Calculated properties

Calculations on β-pyrochlore KOs2O6 with vdW-DF-cx yield a m_spin(Os) of 0.00 μ_B. With DFT-PBEsol, we obtain for delafossite CuCrO2 (remark: the highest polar mode's) a long-wavelength transverse optical (TO) phonon frequency of 688 cm^-1. With r²SCAN+D3, we obtain for delta-Y2S3 in P21/m, monoclinic a length of lattice vector a of 10.160 angstrom, a cell parameter along the b axis of 4.011 angstrom, a cell parameter along the c axis of 17.544 angstrom and a lattice parameter β of 98.64 degrees. Calculations on orthorhombic Sb2S3 with OFR2 yield a P-wave velocity of 3.12 km s⁻¹, a transverse sound velocity of 1.80 km s⁻¹ and a ΘD of 194 K. Measurements on it find a Debye temperature of 310 K (orthorhombic).